DFT results

DD-PBE0 on HSE06 geometries run on 4H-carborundum, substitutional magnesium impurity at the silicon site next to a substitutional phosphorus impurity at the carbon site, 4H polytype, charge +2, spin 3/2, on the quasi-cubic site of C and the quasi-cubic site of Si, about C3v symmetry, nucleus: C with 4 Si at 1.87 to 1.90 Å, 2.85 Å from the atom with the most spin, mean of 6 alike finished: ¹³C isotropic hyperfine parameter a_iso = 3.52 MHz, dipolar part of the ¹³C hyperfine interaction, (A∥ − A_iso)/2 = 2.42 MHz, Voronoi spin population of the atom = 0.066 electrons